First-principles data

Hf2SiGeO8 in P2/m by SevenNet-0 (machine-learned potential) -> formation energy per atom -2.8 eV/atom
Na4Co2O5 in P21/c by PBE+U -> magnetic moment 0.0 μB/atom